According to LDA, a (011̄5)-oriented surface of RbTiO₂ (space group R3̄m) has a surface energy of 0.70 J/m².
At the r²SCAN level, the (211) surface of θ-CuAl2 (space group I4/mcm) shows a surface energy of 1.25 J/m².